With r2SCAN+rVV10+SOC, we obtain for CGe$_{3}$Pb$_{4}$ (No. 156) a density of states within about 0.2 eV of the Fermi energy of 0.268 states/eV per atom.